## Ta2VRe (P4/mmm)
r2SCAN results
computed band gap: 0.00 eV

## CsAlAsBr7 (P3m1)
HSE06 results
computed band gap: 3.32 eV

## BaHgO2 (R-3m)
HSE06 with spin-orbit coupling results
computed band gap: 3.96 eV

## Ca2SiO4 (Fddd)
r2SCAN results
computed band gap: 4.95 eV

## NaTlTaF7 (Cmcm)
HSE06 results
computed band gap: 6.35 eV

## Na4BaO3 (P3m1)
r2SCAN results
computed band gap: 2.05 eV

## Fe3BO6 (Pnma)
HSE06 results
computed band gap: 3.15 eV

## MgB12S6 (R-3m), no spin
PBE results
computed band gap: 0.83 eV